{"compound": "SnPbS4", "space_group": "P21/c", "method": "r²SCAN", "remark": "doubtful: the cell and its end members may not have kept one structure", "alloy formation enthalpy from the Pa-3 parent compounds PbS2 and SnS2 [meV per atom]": -0.787}
{"compound": "SnPb3S8", "space_group": "R-3", "method": "r2SCAN+rVV10", "remark": "doubtful: the cell and its end members may not have kept one structure", "alloy formation enthalpy from the Pa-3 parent compounds PbS2 and SnS2 [meV per atom]": -0.977}